Relaxed structures from a DFT study of these cases:
- C on Ga's site with added H near the interface of Si3N4 on the polar faces of GaN
- C on Ga's site near the interface of Si3N4 on the polar faces of GaN

They can include metastable forms and reference structures, such as a clean host or a free molecule. Learned potentials proposed many of the starting structures, and made any amorphous part.

A periodic cell (CGa74H22N146Si50), relaxed in r2SCAN:
293
Lattice="11.4786 0 0 -0.4415 11.4701 0 -0.2932 -0.2245 23.9293" pbc="T T T"
H 7.223 10.297 0.014
N 10.158 1.23 0.441
N 0.028 6.624 0.543
N 9.181 4.399 0.688
N 1.686 0.436 0.835
N 6.993 1.963 0.798
N 3.837 2.715 0.838
N 0.758 3.565 0.838
N 6.13 4.978 0.765
N 2.168 8.849 0.811
N 10.536 9.63 0.766
N 4.303 11.09 0.777
N 3.053 5.771 0.862
N 8.298 7.347 0.92
N 5.26 8.071 0.879
N 7.411 10.398 1.001
Ga 8.739 2.493 1.247
Ga 10.129 7.832 1.329
Ga 9.226 10.968 1.293
Ga 6.526 0.27 1.44
Ga 3.376 0.901 1.442
Ga 0.398 1.678 1.35
Ga 5.69 3.168 1.401
Ga 10.947 4.873 1.418
Ga 4.748 6.256 1.406
Ga 1.779 7.024 1.353
Ga 0.845 10.179 1.353
Ga 2.579 4.081 1.462
Ga 7.842 5.552 1.456
Ga 6.992 8.608 1.541
Ga 3.917 9.335 1.473
N 0.35 1.736 3.332
N 8.798 2.488 3.271
N 10.963 4.828 3.342
N 1.685 7.081 3.343
N 10.098 7.836 3.295
N 0.827 10.12 3.329
N 9.217 10.925 3.277
N 6.535 0.187 3.394
N 3.484 0.944 3.392
N 5.655 3.251 3.364
N 2.566 3.995 3.406
N 7.871 5.535 3.378
N 4.808 6.308 3.378
N 6.994 8.6 3.447
N 3.914 9.358 3.392
Ga 10.543 9.64 3.918
Ga 1.691 0.451 3.955
Ga 10.091 1.215 3.986
Ga 7.012 1.985 3.954
Ga 3.902 2.73 4.021
Ga 0.799 3.503 3.993
Ga 9.208 4.251 3.976
Ga 6.094 5.02 4.013
Ga 3.017 5.801 3.977
Ga -0.059 6.599 4.009
Ga 8.339 7.323 3.996
Ga 5.221 8.074 4.046
Ga 2.13 8.854 3.992
Ga 7.452 10.412 3.986
Ga 4.346 11.149 4.046
N 1.709 0.468 5.923
N 7.011 1.968 5.927
N 9.211 4.243 5.928
N 3.004 5.804 5.945
N 8.325 7.326 5.942
N 2.146 8.868 5.936
N 10.569 9.637 5.871
N 7.456 10.385 5.943
N 10.096 1.169 5.969
N 3.905 2.745 5.97
N 0.798 3.506 5.951
N 6.104 5.021 5.955
N -0.087 6.592 5.973
N 5.213 8.081 5.981
N 4.354 11.149 5.993
Ga 7.878 5.522 6.542
Ga 10.074 7.905 6.528
Ga 0.846 10.16 6.545
Ga 6.573 0.189 6.596
Ga 3.465 0.966 6.612
Ga 0.388 1.716 6.605
Ga 8.77 2.453 6.584
Ga 5.679 3.228 6.59
Ga 2.572 4.019 6.594
Ga 10.967 4.786 6.582
Ga 4.771 6.287 6.597
Ga 1.705 7.098 6.586
Ga 6.98 8.605 6.571
Ga 3.895 9.365 6.615
Ga 9.233 10.831 6.557
N 8.799 2.397 8.535
N 5.689 3.212 8.539
N 10.963 4.839 8.53
N 7.874 5.502 8.478
N 4.763 6.27 8.544
N 1.685 7.13 8.531
N 9.971 8.106 8.489
N 6.942 8.594 8.514
N 0.99 10.225 8.493
N 9.282 10.564 8.529
N 6.585 0.166 8.559
N 3.496 0.983 8.562
N 0.398 1.713 8.57
N 2.567 4.02 8.55
N 3.89 9.359 8.555
H 0.088 9.994 8.889
Ga 9.207 4.241 9.138
Ga -0.079 6.662 9.13
Ga 8.209 7.281 9.118
Ga 10.143 1.123 9.203
Ga 7.012 1.95 9.212
Ga 3.91 2.761 9.222
Ga 0.818 3.53 9.232
Ga 6.105 4.992 9.163
Ga 2.98 5.806 9.206
Ga 5.19 8.065 9.159
C 9.819 9.374 9.17
Ga 4.34 11.139 9.198
Ga 1.77 0.497 9.297
Ga 2.149 8.882 9.276
Ga 7.393 10.338 9.26
N 10.024 9.418 10.445
N -0.075 6.623 11.025
N 8.254 7.286 11.009
N 10.117 1.195 11.102
N 9.19 4.287 11.055
N 6.108 4.967 11.105
N 2.975 5.836 11.145
N 5.204 8.06 11.087
N 4.317 11.099 11.127
N 1.753 0.475 11.239
N 7.009 1.943 11.169
N 3.9 2.774 11.167
N 0.83 3.553 11.208
N 2.053 8.915 11.223
N 7.506 10.382 11.201
Ga 10.949 4.856 11.645
Ga 10.026 7.83 11.603
Ga 8.807 2.485 11.727
Ga 7.837 5.558 11.73
Ga 4.778 6.258 11.711
Ga 6.981 8.589 11.709
Ga 6.542 0.127 11.768
Ga 0.388 1.731 11.837
Ga 5.671 3.198 11.787
Ga 1.648 7.11 11.82
Ga 3.88 9.307 11.779
Ga 9.512 10.845 11.809
Ga 3.513 0.971 11.865
Ga 2.6 4.072 11.919
Ga 0.761 10.231 12.229
H 3.745 1.133 13.445
H 0.239 1.623 13.373
N 9.977 7.833 13.524
N 6.098 0.016 13.584
N 8.956 2.937 13.569
N 10.794 5.216 13.57
N 8.081 5.767 13.632
N 5.005 6.097 13.601
N 6.969 8.266 13.585
N 1.392 7.166 13.739
N 2.94 4.278 13.796
N 4.065 8.673 13.759
N 5.565 3.144 13.861
H -0.01 4.562 14.002
N 8.985 0.053 14.07
H 6.535 3.389 14.095
Si 9.154 4.566 14.08
Si 8.394 7.427 14.118
H 4.273 9.61 14.14
N 1.667 9.854 14.063
Si -0.232 6.87 14.23
Si 5.491 7.602 14.199
H 0.433 2.679 14.448
Si 4.547 4.647 14.356
Si 2.398 8.347 14.516
H 9.308 10.986 14.512
Si 5.581 1.344 14.601
Si 6.95 11.215 14.675
Si 8.819 1.716 14.767
N 0.541 3.419 15.151
N 7.209 1.426 15.331
Si 2.166 3.909 15.267
Si 0.918 10.61 15.316
N 1.504 0.825 15.535
N 9.21 4.341 15.748
N 10.689 10.634 15.72
N 8.477 7.884 15.828
N 4.634 0.457 15.927
N 3.363 2.743 15.852
N 5.697 7.641 15.912
N 6.559 10.175 15.944
N 10.09 1.854 15.962
N -0.398 6.817 15.991
N 4.702 4.834 16.088
Si 10.616 3.472 16.183
N 2.807 8.03 16.201
Si -0.118 0.804 16.306
Si 3.01 1.184 16.297
H 9.043 5.135 16.351
N 1.948 5.264 16.394
Si 7.038 8.594 16.434
Si 9.8 7.605 16.889
Si 4.383 7.921 16.917
Si 5.252 10.861 16.933
Si 4.532 3.344 16.989
N 1.308 10.053 16.962
H 6.407 2.06 17.062
Si 0.495 5.773 17.139
Si 3.442 5.397 17.203
Si -0.35 10.204 17.339
N 11.073 4.23 17.618
Si 2.521 9.159 17.633
N 4.254 9.565 17.56
N 5.688 2.363 17.731
H 6.805 6.044 17.836
N 2.59 1.36 17.945
N -0.145 0.321 18.035
N 10.303 8.917 17.956
N 9.392 6.447 18.077
N 4.071 6.689 18.113
N 6.854 0.118 18.181
N 3.488 4.007 18.204
N 7.096 8.76 18.153
H 2.039 0.619 18.35
H 8.758 2.143 18.637
N 0.604 6.756 18.584
Si 7.926 5.993 18.788
Si 2.663 2.739 18.945
Si 7.372 10.356 18.881
N 9.64 2.211 19.14
Si 10.063 3.891 19.054
Si 5.92 1.273 19.153
N 8.354 4.43 19.334
Si 10.356 0.687 19.433
Si 10.563 6.518 19.362
N 2.115 8.839 19.363
N 8.974 10.67 19.52
Si 6.501 8.12 19.717
Si 10.106 9.295 19.657
Si 4.275 6.272 19.831
Si 1.602 7.262 19.95
N 4.975 -0.061 19.957
N 1.282 3.026 19.969
N 3.792 2.312 20.143
N 10.924 4.987 20.079
N 5.427 4.9 20.177
N 7.497 6.856 20.247
N 2.56 5.854 20.279
N 9.898 7.765 20.324
N 4.895 7.919 20.282
N 6.636 9.749 20.317
N 6.396 2.474 20.374
Si 7.113 4.039 20.434
N 2.14 0.314 20.52
Si 1.118 4.653 20.614
N -0.03 9.883 20.614
Si 1.717 10.058 20.598
Si 3.772 0.745 20.798
Si 4.894 3.367 20.762
Si 4.78 9.733 20.805
N 10.986 0.933 21.147
Si 1.127 1.595 21.057
H -0.388 10.702 21.124
Si 8.69 7.367 21.47
H 0.162 8.231 21.53
N 0.702 7.365 21.573
N 3.139 9.872 21.689
Si 7.261 10.092 21.913
N 8.361 0.283 22.149
N 7.363 4.299 22.176
N 0.769 4.827 22.325
N 8.204 8.743 22.323
N 4.518 3.638 22.422
N 9.541 6.024 22.37
N 5.533 10.147 22.407
H 7.559 0.822 22.498
N 4.078 0.939 22.477
Si 9.801 1.258 22.496
N 1.673 2.3 22.541
N 10.118 3.033 22.524
H 5.5 6.123 22.571
Si -0.169 6.234 22.646
Si 8.967 4.393 22.837
Si 5.788 4.722 22.942
Si 3.427 2.407 23.044
Si 0.378 3.35 23.043
Si 4.053 10.827 22.955
H 1.939 8.612 23.718
H 10.162 9.385 23.674
H 7.949 7.269 23.837
H 5.005 7.896 23.788

A periodic cell (CGa74H22N146Si50, charge +1, net moment 1 μB), relaxed in r2SCAN:
293
Lattice="11.4786 0 0 -0.4415 11.4701 0 -0.2932 -0.2245 23.9293" pbc="T T T"
H 7.23 10.297 0.024
N 10.16 1.231 0.446
N 0.032 6.627 0.547
N 9.187 4.402 0.694
N 1.686 0.439 0.849
N 6.997 1.965 0.81
N 3.841 2.717 0.84
N 0.761 3.567 0.842
N 6.134 4.981 0.768
N 2.168 8.853 0.823
N 10.538 9.633 0.779
N 4.307 11.092 0.78
N 3.054 5.775 0.873
N 8.304 7.351 0.929
N 5.267 8.075 0.889
N 7.415 10.4 1.012
Ga 8.744 2.496 1.249
Ga 10.134 7.835 1.338
Ga 9.229 10.972 1.303
Ga 6.53 0.271 1.446
Ga 3.379 0.903 1.443
Ga 0.398 1.682 1.357
Ga 5.692 3.172 1.404
Ga 10.952 4.877 1.424
Ga 4.752 6.258 1.407
Ga 1.779 7.027 1.361
Ga 0.844 10.182 1.365
Ga 2.581 4.082 1.463
Ga 7.847 5.556 1.461
Ga 3.92 9.337 1.475
Ga 6.999 8.61 1.555
N 0.346 1.743 3.342
N 8.8 2.496 3.28
N 10.1 7.846 3.309
N 0.823 10.125 3.346
N 9.217 10.931 3.293
N 6.536 0.191 3.405
N 3.481 0.95 3.396
N 5.654 3.259 3.369
N 2.563 3.999 3.411
N 10.963 4.839 3.353
N 7.874 5.545 3.388
N 4.807 6.312 3.382
N 1.68 7.085 3.355
N 3.913 9.362 3.397
N 6.999 8.606 3.465
Ga 10.539 9.647 3.937
Ga 1.688 0.459 3.956
Ga 10.088 1.222 3.995
Ga 7.011 1.994 3.95
Ga 3.901 2.736 4.019
Ga 0.796 3.511 3.997
Ga 9.208 4.259 3.982
Ga 6.096 5.027 4.013
Ga 3.015 5.804 3.975
Ga -0.064 6.611 4.026
Ga 8.348 7.331 4.012
Ga 5.221 8.077 4.044
Ga 2.129 8.858 3.993
Ga 7.455 10.42 3.997
Ga 4.343 11.154 4.042
N 1.7 0.479 5.931
N 7.007 1.981 5.929
N 9.209 4.255 5.941
N 2.998 5.807 5.948
N 2.143 8.871 5.941
N 10.562 9.654 5.904
N 10.087 1.177 5.989
N 3.899 2.753 5.974
N 0.789 3.515 5.961
N 6.105 5.031 5.959
N -0.099 6.613 6.003
N 8.338 7.342 5.97
N 5.21 8.084 5.981
N 7.456 10.396 5.966
N 4.344 11.156 5.991
Ga 7.876 5.536 6.546
Ga 0.849 10.168 6.543
Ga 6.558 0.205 6.579
Ga 3.455 0.975 6.605
Ga 0.38 1.726 6.61
Ga 8.762 2.467 6.585
Ga 5.672 3.24 6.584
Ga 2.564 4.023 6.594
Ga 10.964 4.8 6.592
Ga 4.765 6.29 6.591
Ga 1.704 7.101 6.587
Ga 10.075 7.936 6.586
Ga 6.974 8.608 6.563
Ga 3.895 9.37 6.601
Ga 9.228 10.845 6.587
N 6.548 0.188 8.546
N 8.784 2.416 8.545
N 5.673 3.224 8.537
N 10.96 4.853 8.546
N 7.871 5.527 8.486
N 4.754 6.266 8.542
N 1.685 7.126 8.537
N 6.932 8.591 8.51
N 3.895 9.36 8.544
N 0.986 10.212 8.501
N 3.467 0.987 8.562
N 0.377 1.714 8.588
N 2.551 4.017 8.556
N 9.978 8.186 8.599
N 9.259 10.606 8.611
H 0.08 9.953 8.867
Ga 9.2 4.262 9.131
Ga 8.213 7.303 9.131
Ga 5.181 8.055 9.144
Ga 10.12 1.138 9.205
Ga 6.992 1.966 9.196
Ga 3.896 2.763 9.216
Ga 0.807 3.529 9.243
Ga 6.101 4.999 9.161
Ga 2.975 5.797 9.204
Ga -0.073 6.672 9.152
Ga 7.327 10.342 9.207
Ga 4.308 11.144 9.178
Ga 1.743 0.488 9.288
Ga 2.165 8.87 9.251
C 9.799 9.451 9.299
N 9.981 9.511 10.603
N 9.184 4.314 11.048
N -0.074 6.632 11.044
N 8.258 7.299 11.022
N 10.063 1.201 11.121
N 6.107 4.962 11.108
N 2.97 5.809 11.146
N 5.206 8.029 11.074
N 4.253 11.094 11.112
N 1.713 0.442 11.243
N 6.984 1.949 11.159
N 3.882 2.763 11.166
N 0.807 3.521 11.232
N 2.124 8.861 11.2
N 7.344 10.376 11.154
Ga 10.031 7.84 11.63
Ga 6.435 0.16 11.739
Ga 8.769 2.539 11.703
Ga 10.946 4.856 11.653
Ga 7.83 5.57 11.735
Ga 4.768 6.237 11.716
Ga 6.955 8.555 11.705
Ga 5.65 3.201 11.787
Ga 1.66 7.079 11.828
Ga 3.925 9.283 11.776
Ga 9.082 10.966 11.765
Ga 3.477 0.978 11.87
Ga 0.35 1.695 11.861
Ga 2.587 4.053 11.93
Ga 0.998 10.16 12.187
H 3.677 1.104 13.439
H 0.2 1.54 13.392
N 8.966 2.946 13.542
N 9.995 7.862 13.538
N 6.091 0.001 13.566
N 10.799 5.224 13.575
N 8.098 5.779 13.633
N 5.026 6.084 13.601
N 6.983 8.277 13.585
N 1.406 7.162 13.742
N 2.954 4.274 13.797
N 4.089 8.656 13.754
N 9.025 -0.023 13.91
N 5.582 3.119 13.874
H -0.001 4.571 14.007
H 6.555 3.376 14.085
Si 9.164 4.572 14.083
Si 8.411 7.435 14.126
H 4.291 9.592 14.141
N 1.717 9.844 14.054
Si -0.219 6.875 14.239
Si 5.511 7.588 14.206
H 0.454 2.668 14.442
Si 4.559 4.637 14.365
H 9.335 10.942 14.43
Si 2.429 8.322 14.522
Si 5.629 1.331 14.614
Si 6.968 11.162 14.616
Si 8.86 1.701 14.702
N 0.555 3.411 15.137
N 7.285 1.366 15.281
Si 2.179 3.904 15.27
Si 0.945 10.599 15.301
N 1.535 0.811 15.518
N 9.213 4.317 15.744
N 10.709 10.622 15.685
N 8.493 7.878 15.83
N 4.674 0.465 15.921
N 10.117 1.824 15.897
N 3.379 2.741 15.85
N 5.717 7.633 15.913
N 6.596 10.167 15.926
N -0.387 6.808 15.991
N 4.716 4.833 16.091
Si 10.626 3.451 16.171
N 2.829 8.015 16.199
Si -0.09 0.789 16.284
Si 3.035 1.182 16.291
H 9.05 5.104 16.36
N 1.959 5.256 16.393
Si 7.057 8.585 16.441
Si 9.813 7.593 16.893
Si 4.405 7.913 16.921
N 1.319 10.031 16.939
Si 5.286 10.858 16.93
Si 4.548 3.344 16.991
H 6.445 2.075 17.082
Si 0.504 5.759 17.141
Si 3.451 5.394 17.208
Si -0.342 10.191 17.317
N 4.272 9.565 17.54
N 11.082 4.21 17.606
Si 2.537 9.154 17.63
N 5.709 2.367 17.73
H 6.819 6.037 17.836
N 2.608 1.352 17.936
N 10.312 8.912 17.946
N -0.136 0.312 18.007
N 9.404 6.433 18.076
N 4.086 6.685 18.116
N 6.867 0.116 18.176
N 3.5 4.001 18.202
N 7.106 8.76 18.152
H 2.071 0.604 18.35
N 0.614 6.748 18.58
H 8.746 2.136 18.668
Si 7.936 5.985 18.791
Si 2.679 2.73 18.944
Si 7.386 10.355 18.884
Si 10.073 3.882 19.05
N 9.656 2.202 19.119
Si 5.926 1.269 19.158
N 8.366 4.421 19.336
Si 10.372 0.68 19.421
Si 10.575 6.509 19.364
N 2.128 8.836 19.355
N 8.99 10.667 19.51
Si 6.514 8.117 19.721
Si 10.119 9.29 19.651
Si 4.289 6.266 19.837
Si 1.614 7.257 19.947
N 4.988 -0.071 19.956
N 1.303 3.021 19.969
N 3.821 2.298 20.128
N 10.939 4.976 20.072
N 5.44 4.894 20.177
N 7.509 6.852 20.247
N 2.572 5.85 20.277
N 9.908 7.762 20.318
N 4.908 7.916 20.281
N 6.651 9.747 20.319
N 6.413 2.467 20.377
Si 7.126 4.034 20.439
N 2.152 0.312 20.514
Si 1.132 4.647 20.616
N -0.017 9.881 20.603
Si 1.729 10.056 20.594
Si 3.785 0.736 20.799
Si 4.908 3.36 20.764
Si 4.792 9.728 20.809
N 10.997 0.931 21.139
Si 1.138 1.591 21.058
H -0.377 10.698 21.116
Si 8.703 7.364 21.471
H 0.172 8.227 21.525
N 0.711 7.362 21.567
N 3.15 9.871 21.686
Si 7.272 10.088 21.918
N 8.372 0.279 22.148
N 7.371 4.298 22.18
N 0.779 4.824 22.326
N 8.216 8.739 22.325
N 4.524 3.635 22.421
N 9.553 6.02 22.368
N 5.543 10.143 22.41
H 7.567 0.822 22.484
N 4.086 0.938 22.477
Si 9.809 1.255 22.495
N 1.68 2.296 22.544
N 10.125 3.029 22.526
H 5.503 6.122 22.57
Si -0.158 6.232 22.647
Si 8.975 4.392 22.841
Si 5.794 4.722 22.943
Si 3.433 2.404 23.046
Si 0.384 3.348 23.046
Si 4.062 10.825 22.958
H 1.934 8.617 23.73
H 10.164 9.388 23.687
H 7.954 7.278 23.846
H 5.018 7.902 23.798

A periodic cell (CGa74H22N146Si50, charge +2), relaxed in r2SCAN:
293
Lattice="11.4786 0 0 -0.4415 11.4701 0 -0.2932 -0.2245 23.9293" pbc="T T T"
H 7.183 10.299 0.018
N 10.156 1.235 0.437
N 0.031 6.623 0.541
N 9.182 4.402 0.688
N 1.685 0.438 0.848
N 6.988 1.967 0.811
N 3.837 2.713 0.841
N 0.759 3.564 0.836
N 6.127 4.979 0.766
N 2.168 8.852 0.814
N 10.532 9.632 0.763
N 4.3 11.092 0.784
N 3.055 5.771 0.878
N 8.291 7.348 0.918
N 5.257 8.075 0.89
N 7.4 10.4 1.001
Ga 8.736 2.5 1.233
Ga 0.396 1.682 1.34
Ga 1.78 7.026 1.343
Ga 10.124 7.827 1.303
Ga 0.842 10.179 1.339
Ga 9.215 10.975 1.266
Ga 6.519 0.275 1.44
Ga 3.376 0.903 1.443
Ga 5.685 3.174 1.402
Ga 10.947 4.871 1.408
Ga 4.753 6.258 1.404
Ga 2.578 4.078 1.458
Ga 7.84 5.552 1.451
Ga 6.99 8.611 1.543
Ga 3.914 9.338 1.478
N 0.352 1.742 3.334
N 8.792 2.503 3.269
N 10.963 4.827 3.338
N 1.691 7.086 3.345
N 10.095 7.831 3.281
N 0.819 10.12 3.332
N 9.206 10.942 3.264
N 6.527 0.195 3.403
N 3.473 0.945 3.407
N 5.649 3.258 3.373
N 2.567 3.996 3.409
N 7.871 5.543 3.381
N 4.814 6.314 3.385
N 3.906 9.363 3.407
N 6.994 8.609 3.458
Ga 1.679 0.452 3.943
Ga 7.009 1.995 3.946
Ga 10.521 9.642 3.859
Ga 10.086 1.237 3.955
Ga 3.899 2.731 4.022
Ga 0.8 3.51 3.985
Ga 9.207 4.262 3.972
Ga 6.097 5.024 4.013
Ga 3.024 5.8 3.961
Ga -0.053 6.596 3.979
Ga 8.339 7.327 3.982
Ga 5.219 8.079 4.045
Ga 2.121 8.856 3.983
Ga 7.446 10.425 3.97
Ga 4.341 11.155 4.048
N 10.518 9.638 5.822
N 7.009 1.979 5.93
N 9.214 4.265 5.936
N 3.017 5.803 5.938
N 1.679 0.45 5.956
N 10.096 1.21 5.952
N 3.897 2.732 5.983
N 0.803 3.514 5.952
N 6.115 5.029 5.965
N -0.071 6.588 5.955
N 8.335 7.344 5.953
N 5.211 8.098 5.99
N 2.116 8.875 5.96
N 7.458 10.406 5.952
N 4.347 11.154 6.004
Ga 10.097 7.888 6.46
Ga 0.776 10.14 6.469
Ga 9.228 10.891 6.475
Ga 6.566 0.206 6.593
Ga 3.445 0.954 6.612
Ga 0.38 1.74 6.602
Ga 8.761 2.48 6.577
Ga 5.673 3.236 6.584
Ga 2.577 4.021 6.588
Ga 10.973 4.791 6.578
Ga 7.884 5.543 6.552
Ga 4.78 6.294 6.587
Ga 1.717 7.078 6.57
Ga 6.984 8.622 6.555
Ga 3.88 9.374 6.605
N 8.801 2.43 8.538
N 5.678 3.221 8.541
N 2.578 4.016 8.549
N 10.985 4.865 8.534
N 7.925 5.601 8.495
N 4.788 6.286 8.537
N 1.721 7.091 8.517
N 10.187 8.27 8.519
N 6.966 8.628 8.504
N 6.614 0.155 8.564
N 3.4 0.909 8.575
N 0.39 1.749 8.581
N 3.805 9.363 8.551
C 10.525 9.634 8.623
N 0.4 10.027 8.585
N 9.506 10.615 8.565
Ga 9.221 4.289 9.122
Ga -0.031 6.674 9.135
Ga 8.323 7.417 9.114
Ga 5.188 8.082 9.138
Ga 10.15 1.172 9.209
Ga 7.01 1.962 9.192
Ga 3.888 2.733 9.211
Ga 0.835 3.551 9.24
Ga 6.139 5.022 9.152
Ga 3.021 5.791 9.2
Ga 2.051 8.836 9.244
Ga 7.495 10.334 9.216
Ga 4.327 11.125 9.18
Ga 1.632 0.436 9.287
H 10.688 10.084 10.705
N 9.207 4.343 11.036
N -0.072 6.682 11.037
N 8.381 7.409 11.01
N 10.063 1.212 11.13
N 7.001 1.966 11.149
N 6.152 4.996 11.095
N 3 5.817 11.139
N 5.249 8.056 11.065
N 4.291 11.096 11.106
N 1.702 0.406 11.237
N 3.898 2.761 11.157
N 0.825 3.539 11.226
N 2.121 8.866 11.183
N 7.467 10.404 11.167
Ga 10.962 4.89 11.645
Ga 6.481 0.167 11.722
Ga 8.78 2.57 11.689
Ga 7.884 5.634 11.704
Ga 4.801 6.255 11.708
Ga 7.003 8.591 11.71
N 10.575 9.818 11.683
Ga 3.486 0.968 11.846
Ga 0.356 1.717 11.849
Ga 5.672 3.223 11.774
Ga 1.676 7.066 11.828
Ga 10.099 7.923 11.773
Ga 3.937 9.288 11.753
Ga 2.608 4.059 11.931
Ga 9.083 11.057 12.041
Ga 1.003 10.137 12.166
H 3.638 1.075 13.416
H 0.232 1.501 13.379
N 8.967 2.943 13.538
N 6.122 0.031 13.555
N 10.812 5.201 13.571
N 8.092 5.769 13.611
N 5.021 6.102 13.595
N 6.994 8.272 13.583
N 1.404 7.145 13.737
N 9.999 7.803 13.65
N 4.069 8.681 13.735
N 2.957 4.282 13.794
N 5.585 3.135 13.859
N 9.038 -0.002 13.976
H 0 4.528 13.989
N 1.618 9.828 14.009
H 6.557 3.393 14.073
Si 9.166 4.57 14.069
H 4.269 9.616 14.127
Si 8.404 7.408 14.163
Si 5.503 7.608 14.198
Si -0.21 6.832 14.283
Si 4.562 4.652 14.361
H 0.463 2.651 14.464
Si 2.406 8.327 14.505
H 9.338 10.975 14.543
Si 5.631 1.352 14.612
Si 6.962 11.187 14.646
Si 8.848 1.738 14.737
N 0.559 3.407 15.144
N 7.274 1.389 15.306
Si 2.183 3.908 15.27
Si 0.91 10.602 15.29
N 1.527 0.81 15.515
N 9.215 4.323 15.733
N 10.679 10.644 15.685
N 3.382 2.74 15.84
N 4.67 0.464 15.904
N 10.114 1.841 15.916
N 5.698 7.651 15.903
N 8.468 7.848 15.861
N 6.594 10.171 15.932
N -0.38 6.782 16.021
N 4.718 4.835 16.087
Si 10.629 3.465 16.177
N 2.813 8.034 16.179
Si -0.093 0.805 16.301
Si 3.032 1.182 16.283
H 9.025 5.099 16.355
N 1.96 5.257 16.395
Si 7.043 8.583 16.453
Si 9.808 7.576 16.907
Si 4.385 7.923 16.912
N 1.291 10.02 16.915
Si 5.276 10.863 16.933
Si 4.548 3.343 16.988
H 6.444 2.074 17.089
Si 3.453 5.394 17.207
Si 0.51 5.748 17.164
Si -0.365 10.191 17.313
N 4.251 9.575 17.533
N 11.082 4.208 17.618
Si 2.517 9.162 17.622
N 5.702 2.363 17.73
H 6.815 6.038 17.842
N 2.603 1.351 17.928
N 10.299 8.909 17.945
N -0.139 0.312 18.013
N 9.402 6.424 18.092
N 4.074 6.694 18.107
N 6.856 0.116 18.179
N 3.499 4 18.197
N 7.086 8.762 18.16
H 2.065 0.605 18.343
N 0.612 6.745 18.594
H 8.733 2.137 18.683
Si 7.93 5.983 18.801
Si 2.678 2.728 18.939
Si 7.375 10.356 18.89
N 9.647 2.2 19.123
Si 10.066 3.88 19.059
Si 5.914 1.269 19.163
N 8.36 4.418 19.342
N 2.116 8.843 19.347
Si 10.363 0.679 19.425
Si 10.572 6.505 19.378
N 8.982 10.666 19.508
Si 6.505 8.118 19.727
Si 10.112 9.289 19.654
Si 4.283 6.269 19.834
N 4.981 -0.076 19.959
N 1.305 3.021 19.967
Si 1.612 7.261 19.95
N 3.822 2.292 20.12
N 10.936 4.971 20.081
N 5.433 4.894 20.175
N 2.571 5.852 20.276
N 7.502 6.854 20.254
N 9.904 7.762 20.324
N 4.898 7.917 20.281
N 6.644 9.747 20.325
N 6.407 2.465 20.381
Si 7.119 4.03 20.441
N 2.146 0.313 20.509
Si 1.134 4.647 20.614
N -0.025 9.882 20.605
Si 1.721 10.058 20.592
Si 3.779 0.733 20.799
Si 4.901 3.36 20.761
Si 4.784 9.726 20.811
N 10.992 0.932 21.137
Si 1.134 1.592 21.054
H -0.384 10.697 21.119
Si 8.697 7.368 21.474
H 0.169 8.229 21.526
N 0.71 7.364 21.568
N 3.14 9.869 21.687
Si 7.266 10.089 21.922
N 8.365 0.283 22.143
N 7.363 4.299 22.181
N 0.782 4.825 22.325
N 8.212 8.742 22.332
N 4.515 3.634 22.419
N 9.549 6.022 22.368
N 5.535 10.141 22.416
H 7.556 0.832 22.457
N 4.079 0.936 22.477
Si 9.803 1.261 22.484
N 1.675 2.293 22.541
N 10.121 3.033 22.52
H 5.493 6.124 22.572
Si -0.16 6.23 22.639
Si 8.969 4.394 22.834
Si 5.785 4.723 22.939
Si 3.427 2.403 23.044
Si 0.381 3.349 23.038
Si 4.052 10.823 22.957
H 1.945 8.617 23.721
H 10.16 9.387 23.67
H 7.931 7.276 23.836
H 5.002 7.905 23.799
